Compound & Symmetry & Case & Method & Remark & Result \\
\hline
NiSi2 & Fm-3m & interstitial He, most stable site, He next to 8 Si and 6 Ni & r2SCAN meta-GGA & rough, from a coarse k-mesh & relaxation volume 4.3 Å³ \\
4H-SiC & P63mc & Ge on Si's site next to O on C's site, in its lowest form at each charge & DD-r2SCAN & not checked against measurements & relaxation volume (charge +2, Fermi level at the valence band top) 1.4 Å³; relaxation volume (charge +2, Fermi level at the conduction band bottom) 2.4 Å³; slope of the formation energy with tensile biaxial strain in the (001) plane (charge +2, Fermi level at the valence band top) -92 meV/%; slope of the formation energy with tensile strain under uniaxial stress along [100] (charge +2, Fermi level at the valence band top) -37 meV/% \\
aluminum nitride & - & carbon-zirconium pair (CN–ZrAl), ground-state configuration in each charge state & HSE06 hybrid DFT & not checked against measurements & relaxation volume (charge +1, Fermi level at the valence band top) 11.2 Å³; relaxation volume (charge +1, Fermi level at the conduction band bottom) 18.2 Å³; slope of the formation energy with tensile biaxial strain in the (001) plane (charge +1, Fermi level at the valence band top) -247 meV/%; slope of the formation energy with tensile strain under uniaxial stress along [100] (charge +1, Fermi level at the valence band top) -88 meV/% \\
rutile germanium dioxide & P4$_2$/mnm, tetragonal & arsenic-nitrogen pair (AsGe–NO), ground-state configuration in each charge state & DD-r2SCAN & not checked against measurements & relaxation volume (charge +1, Fermi level at the valence band top) 1.0 Å³; relaxation volume (charge +1, Fermi level at the conduction band bottom) 9.4 Å³ \\
gallium nitride & - & beryllium-vacancy pair (BeGa–VGa), ground-state configuration in each charge state & HSE06 hybrid DFT & not checked against measurements & relaxation volume (charge -2, Fermi level at the valence band top) -3.1 Å³; relaxation volume (charge -2, Fermi level at the conduction band bottom) -15.3 Å³; slope of the formation energy with tensile biaxial strain in the (001) plane (charge -2, Fermi level at the valence band top) 105 meV/%; slope of the formation energy with tensile strain under uniaxial stress along [100] (charge -2, Fermi level at the valence band top, minimum over orientations) 16 meV/%; slope of the formation energy with tensile strain under uniaxial stress along [100] (charge -2, Fermi level at the valence band top, maximum over orientations) 47 meV/% \\
zinc-blende GaAs & F-43m & interstitial Mo, in its lowest form at each charge & DD-r2SCAN & - & relaxation volume (charge +2, Fermi level at the valence band top) 13.4 Å³; relaxation volume (charge +2, Fermi level at the conduction band bottom) 49.9 Å³; slope of the formation energy with tensile biaxial strain in the (001) plane (charge +2, Fermi level at the valence band top) -71 meV/%; slope of the formation energy with tensile strain under uniaxial stress along [110] (charge +2, Fermi level at the valence band top, minimum over orientations) -40 meV/%; slope of the formation energy with tensile strain under uniaxial stress along [110] (charge +2, Fermi level at the valence band top, maximum over orientations) -30 meV/% \\
CuAu-I ordered InGaAs2 & P-4m2 & Y on Ga's site, an ordered alloy, in its lowest form at each charge & r2SCAN meta-GGA & not checked against measurements & relaxation volume (charge 0) 21.3 Å³; slope of the formation energy with tensile biaxial strain in the (001) plane (charge 0) -118 meV/%; slope of the formation energy with tensile strain under uniaxial stress along [100] of the tetragonal cell (charge 0) -58 meV/% \\
magnesium oxide & - & sulfur-vacancy pair (SO–VO), at the energy minimum of the migration path & r2SCAN meta-GGA & not checked against measurements & relaxation volume (charge +2, Fermi level at the valence band top) 22.8 Å³; relaxation volume (charge +2, Fermi level at the conduction band bottom) 42.4 Å³ \\
m-hafnium oxide & - & magnesium-lithium pair ($\mathrm{Mg_{Hf}}$–$\mathrm{Li_{i}}$), ground-state configuration in each charge state & r2SCAN meta-GGA & not checked against measurements & relaxation volume (charge -1, Fermi level at the valence band top) 2.9 Å³; relaxation volume (charge -1, Fermi level at the conduction band bottom) 2.0 Å³; slope of the formation energy with tensile biaxial strain in the (001) plane (charge -1, Fermi level at the valence band top) -16 meV/%; slope of the formation energy with tensile strain under uniaxial stress along [100] (charge -1, Fermi level at the valence band top) -66 meV/% \\
zinc-blende GaSb & F-43m & vacancy of Ga next to a vacancy of Sb, in its lowest form at each charge & HSE06 hybrid DFT & not checked against measurements & relaxation volume (charge 0) 0.5 Å³; slope of the formation energy with tensile biaxial strain in the (001) plane (charge 0) -2 meV/%; slope of the formation energy with tensile strain under uniaxial stress along [110] (charge 0, minimum over orientations) -13 meV/%; slope of the formation energy with tensile strain under uniaxial stress along [110] (charge 0, maximum over orientations) 12 meV/% \\
cubic Y2O3 & Ia-3 & Zr on Y's site next to Zr on Y's site, in its lowest form at each charge & HSE06 hybrid DFT & the pair may not be bound; not checked against measurements & relaxation volume (charge +2, Fermi level at the valence band top) -13.9 Å³; relaxation volume (charge +2, Fermi level at the conduction band bottom) -4.6 Å³; slope of the formation energy with tensile biaxial strain in the (001) plane (charge +2, Fermi level at the valence band top, minimum over orientations) 127 meV/%; slope of the formation energy with tensile biaxial strain in the (001) plane (charge +2, Fermi level at the valence band top, maximum over orientations) 136 meV/%; slope of the formation energy with tensile strain under uniaxial stress along [110] (charge +2, Fermi level at the valence band top, minimum over orientations) 36 meV/%; slope of the formation energy with tensile strain under uniaxial stress along [110] (charge +2, Fermi level at the valence band top, maximum over orientations) 66 meV/% \\
zinc-blende ZnSe & F-43m & vacancy of Se next to a vacancy of Se, in its lowest form at each charge & r2SCAN meta-GGA & not checked against measurements & relaxation volume (charge 0) -23.1 Å³; slope of the formation energy with tensile biaxial strain in the (001) plane (charge 0, minimum over orientations) 63 meV/%; slope of the formation energy with tensile biaxial strain in the (001) plane (charge 0, maximum over orientations) 108 meV/%; slope of the formation energy with tensile strain under uniaxial stress along [110] (charge 0, minimum over orientations) 18 meV/%; slope of the formation energy with tensile strain under uniaxial stress along [110] (charge 0, maximum over orientations) 81 meV/% \\
germanium & - & vacancy-fluorine pair ($\mathrm{V_{Ge}}$–$\mathrm{F_{i}}$), ground-state configuration in each charge state & r2SCAN meta-GGA & - & relaxation volume (charge +1, Fermi level at the valence band top) -1.2 Å³; relaxation volume (charge +1, Fermi level at the conduction band bottom) 6.3 Å³; slope of the formation energy with tensile biaxial strain in the (001) plane (charge +1, Fermi level at the valence band top, minimum over orientations) -25 meV/%; slope of the formation energy with tensile biaxial strain in the (001) plane (charge +1, Fermi level at the valence band top, maximum over orientations) 72 meV/%; slope of the formation energy with tensile strain under uniaxial stress along [110] (charge +1, Fermi level at the valence band top, minimum over orientations) -47 meV/%; slope of the formation energy with tensile strain under uniaxial stress along [110] (charge +1, Fermi level at the valence band top, maximum over orientations) 80 meV/% \\
alpha-alumina & R$\bar{3}$c, rhombohedral & hafnium-magnesium pair (HfAl–MgAl), ground-state configuration in each charge state & HSE06 hybrid DFT & not checked against measurements & relaxation volume (charge 0) 14.2 Å³; slope of the formation energy with tensile biaxial strain in the (001) plane (charge 0) -379 meV/%; slope of the formation energy with tensile strain under uniaxial stress along [100] (charge 0, minimum over orientations) -142 meV/%; slope of the formation energy with tensile strain under uniaxial stress along [100] (charge 0, maximum over orientations) -125 meV/% \\
aluminum & Fm$\bar{3}$m, cubic & interstitial helium ($\mathrm{He_{i}}$) diffusion, rate-limiting transition state for 3D diffusion, He adjacent to 4 Al & r2SCAN meta-GGA & rough, from a coarse k-mesh & relaxation volume 13.2 Å³ \\
zircon (ZrSiO$_4$) & - & phosphorus-vacancy pair (PSi–VZr), ground-state configuration in each charge state & HSE06 hybrid DFT & not checked against measurements & relaxation volume (charge -3, Fermi level at the valence band top) 9.2 Å³; relaxation volume (charge -3, Fermi level at the conduction band bottom) -4.0 Å³; slope of the formation energy with tensile biaxial strain in the (001) plane (charge -3, Fermi level at the valence band top) -158 meV/%; slope of the formation energy with tensile strain under uniaxial stress along [100] (charge -3, Fermi level at the valence band top, minimum over orientations) -96 meV/%; slope of the formation energy with tensile strain under uniaxial stress along [100] (charge -3, Fermi level at the valence band top, maximum over orientations) -55 meV/% \\
zirconium diboride & P6/mmm, hexagonal & oxygen trapped by the boron vacancy, O in 1-fold B coordination & r2SCAN meta-GGA & rough, from a coarse k-mesh & relaxation volume 5.2 Å³ \\
trimolybdenum silicide & Pm$\bar{3}$n, cubic & carbon trapped by the molybdenum vacancy, C coordinated by 1 Si and 5 Mo & r2SCAN meta-GGA & rough, from a coarse k-mesh & relaxation volume -5.5 Å³ \\
palladium & Fm$\bar{3}$m, cubic & argon interstitial ($\mathrm{Ar_{i}}$), ground-state configuration, Ar kicks out Pd and occupies its site, 13 Pd neighbours, host Pd off lattice sites & r2SCAN meta-GGA & run without spin, though r2SCAN would give the crystal moments; rough, from a coarse k-mesh & relaxation volume 39.1 Å³ \\
zinc oxide & - & substitutional sulfur on the oxygen site (SO), ground-state configuration in each charge state & r2SCAN meta-GGA & not checked against measurements & relaxation volume (charge 0) 11.8 Å³; slope of the formation energy with tensile biaxial strain in the (001) plane (charge 0) -103 meV/%; slope of the formation energy with tensile strain under uniaxial stress along [100] (charge 0) -27 meV/% \\
β-Ga2O3 & C2/m & Cl on O's site next to Mg on Ga's site, in its lowest form at each charge & r2SCAN meta-GGA & not checked against measurements & relaxation volume (charge 0) 12.0 Å³; slope of the formation energy with tensile biaxial strain in the (001) plane (charge 0) -148 meV/%; slope of the formation energy with tensile strain under uniaxial stress along [100] (charge 0) -29 meV/% \\
cadmium telluride & - & substitutional fluorine on the tellurium site (FTe), ground-state configuration in each charge state & HSE06 hybrid DFT & not checked against measurements & relaxation volume (charge -1, Fermi level at the valence band top) -33.5 Å³; relaxation volume (charge -1, Fermi level at the conduction band bottom) -47.3 Å³; slope of the formation energy with tensile biaxial strain in the (001) plane (charge -1, Fermi level at the valence band top, minimum over orientations) 26 meV/%; slope of the formation energy with tensile biaxial strain in the (001) plane (charge -1, Fermi level at the valence band top, maximum over orientations) 123 meV/%; slope of the formation energy with tensile strain under uniaxial stress along [110] (charge -1, Fermi level at the valence band top, minimum over orientations) 13 meV/%; slope of the formation energy with tensile strain under uniaxial stress along [110] (charge -1, Fermi level at the valence band top, maximum over orientations) 69 meV/% \\
ordered Hf$_{0.5}$Zr$_{0.5}$O$_2$ & Pc, monoclinic & lanthanum-titanium pair (LaHf–TiHf), chemically ordered alloy, most stable configuration at every charge state & r2SCAN meta-GGA & the pair may not be bound; not checked against measurements & relaxation volume (charge -3, Fermi level at the valence band top) 18.2 Å³; relaxation volume (charge -3, Fermi level at the conduction band bottom) 11.9 Å³ \\
wurtzite beryllium oxide & - & fluorine-vacancy pair (FO–VBe), ground-state configuration in each charge state & HSE06 hybrid DFT & not checked against measurements & relaxation volume (charge 0) 2.9 Å³; slope of the formation energy with tensile biaxial strain in the (001) plane (charge 0) -56 meV/%; slope of the formation energy with tensile strain under uniaxial stress along [100] (charge 0, minimum over orientations) -38 meV/%; slope of the formation energy with tensile strain under uniaxial stress along [100] (charge 0, maximum over orientations) -5 meV/% \\
silver & Fm$\bar{3}$m, cubic & Cd substituting for Ag at the (111) coherent twin boundary & r2SCAN (VASP) & - & relaxation volume (far from the fault) -2.8 Å³ \\
disilicon dinitride oxide & Cmc2$_1$, orthorhombic & vanadium interstitial, at the energy minimum of the migration path & DFT (PBEsol) & a rival form or path lies close; not checked against measurements & relaxation volume (charge +2, Fermi level at the valence band top) -11.3 Å³; relaxation volume (charge +2, Fermi level at the conduction band bottom) 9.4 Å³ \\
α-quartz silica & - & germanium-copper pair ($\mathrm{Ge_{Si}}$–$\mathrm{Cu_{i}}$), ground-state configuration in each charge state & HSEsol & not checked against measurements & relaxation volume (charge +1, Fermi level at the valence band top) 10.2 Å³; relaxation volume (charge +1, Fermi level at the conduction band bottom) 26.9 Å³; slope of the formation energy with tensile biaxial strain in the (001) plane (charge +1, Fermi level at the valence band top) -46 meV/%; slope of the formation energy with tensile strain under uniaxial stress along [100] (charge +1, Fermi level at the valence band top, minimum over orientations) -33 meV/%; slope of the formation energy with tensile strain under uniaxial stress along [100] (charge +1, Fermi level at the valence band top, maximum over orientations) -12 meV/% \\
m-zirconia & - & titanium-fluorine pair ($\mathrm{Ti_{Zr}}$–$\mathrm{F_{i}}$), ground-state configuration in each charge state & DD-r2SCAN & not checked against measurements & relaxation volume (charge -1, Fermi level at the valence band top) -2.7 Å³; relaxation volume (charge -1, Fermi level at the conduction band bottom) -3.0 Å³; slope of the formation energy with tensile biaxial strain in the (001) plane (charge -1, Fermi level at the valence band top) 110 meV/%; slope of the formation energy with tensile strain under uniaxial stress along [100] (charge -1, Fermi level at the valence band top) 36 meV/% \\
rhodium aluminide & Pm$\bar{3}$m, cubic & vacancy-mediated rhodium self-diffusion, diffusion of the material's own atoms & r2SCAN meta-GGA & - & relaxation volume (in the lowest state) -4.2 Å³; relaxation volume (at the transition state) 2.3 Å³ \\
IrAl & Pm$\bar{3}$m, cubic & vacancy-mediated iridium self-diffusion, diffusion of the material's own atoms & r2SCAN meta-GGA & - & relaxation volume (in the lowest state) -5.7 Å³; relaxation volume (at the transition state) 2.4 Å³ \\
indium phosphide & - & substitutional scandium on the indium site (ScIn), ground-state configuration in each charge state & r2SCAN meta-GGA & - & relaxation volume (charge 0) 1.1 Å³; slope of the formation energy with tensile biaxial strain in the (001) plane (charge 0) -4 meV/%; slope of the formation energy with tensile strain under uniaxial stress along [110] (charge 0) -2 meV/% \\
molybdenum disilicide & I4/mmm, tetragonal & interstitial hydrogen ($\mathrm{H_{i}}$) diffusion, rate-limiting transition state for 3D diffusion, H adjacent to 2 Si & r2SCAN meta-GGA & rough, from a coarse k-mesh & relaxation volume 3.6 Å³ \\